First-principles data

1. substrate-free ultrathin HfO2 film (polar orthorhombic Pmn21 parent phase, (011) orientation, 5 cation layers), hkl with respect to a = 3.4 Å, b = 5.1 Å, c = 3.8 Å, both surfaces with 1 adsorbed HF per 43 Å² supercell, surfaces named by the as-cut polarization direction: r²SCAN+rVV10 (remark: not checked against measurements; the film left that phase as it relaxed, and what it became depends on the search) mean bond length of F bound to 1 cation (at the polarization's negative face) 1.93 Å, mean Bader charge of F bound to 1 cation (at the polarization's negative face) -0.71 e, mean d(M–O_3c) at the P⁻ surface 2.12 Å, average net Bader charge of O with 3 cation neighbors at the P− surface -1.32 e, mean d(M–O_4c) at the P⁻ surface 2.18 Å, average net Bader charge of O with 4 cation neighbors at the P− surface -1.35 e